When the band of the Si-O stretch of OH bonded to Si (mixed with the motion of the slab's own bonds; bend of OH bonded to Si; the higher in wavenumber of 2 such; one mode per cell) at the reacting site after the step O-H* + O-SiH3* → (O)2SiH2* + H2 (earlier: SiH3(NiPr2) binds at O-H and loses NiPr2 as HNiPr2) on amorphous SiO2 with 4.1 OH per nm² (1.5 nm² cell) is calculated with rev-vdW-DF2 (remark: such values missed their lab check in r2SCAN+rVV10; one small patch, and a learned potential made the glass; the product may have lower forms), the harmonic normal-mode frequency is 996 cm-1.
When a loss peak (mostly the Si-H stretch of SiH bonded to three Si; the higher in wavenumber of 2 such) in the infrared difference spectrum (after less before, reacting groups only, field normal to the surface, 20 cm-1 line width) of the step SiH2Cl* → SiH* + HCl(g) (at two bonded surface atoms (Si-SiH2Cl and Si-H)) on otherwise H-passivated (110) surface of Si (lateral cell size 1.3 nm²) is calculated with r²SCAN+rVV10 (remark: the product may have lower forms), the harmonic normal-mode frequency is 2169 cm-1.
When a magnesium dopant on a silicon site in beta-N4Si3 (charge -2, Cs symmetry, local vibrational mode: the highest of 3, mostly of atoms other than the defect's Mg) is calculated with HSE06 at r²SCAN's lattice, the mode frequency (harmonic) is 1219 cm-1.